Calculated properties

compound  space group  case  theory  remark  result
GaAlBAs2P  C2  -  WC  doubtful: it includes the strain energy of another functional's geometry  enthalpy of formation -0.1 eV atom⁻¹
MgGa  P-6m2  Si substituting for Ga, 1 in 18  DFT (r2SCAN)  -  unit-cell edge length a 3.179 Å; c lattice constant 4.410 Å; mean distance between the dopant and its 12 nearest neighbours 2.976 Å; atomic volume change ΔΩ/Ω0 -0.320 %
Pb2SSe  I41/amd  (101) surface, 10.7 Å film  DFT (r2SCAN)  -  conduction band minimum below the vacuum level 3.3 eV
Heusler ScPd2Al  Fm-3m  -  r2SCAN+SOC  -  DOS near EF (about ±0.2 eV) 0.450 states/eV per atom; average vF 6.678 10⁵ m/s
Au8Sn  I4/mmm, no. 139  (001) surface, 8.2 Å film  hybrid DFT (HSE06)  -  E_vac − EF 4.9 eV
Rb3NbSe3Te  R3m, no. 160  neutral missing Nb atom, 32-atom cell  SCAN+rVV10  -  calculated maximum bandgap in the neighbourhood of the Fermi energy 0.745 eV; calculated energy of the lowest unoccupied state relative to the highest occupied state 0.745 eV
TiBr2Cl  Ama2  -  rVV10  -  calculated bandgap energy 0.0 eV
Ta2Si  I4/mcm, no. 140  Be substituting for Si, 12.5% Be  DFT (r2SCAN)  -  DOS near EF (about ±0.4 eV) 0.522 states/eV per atom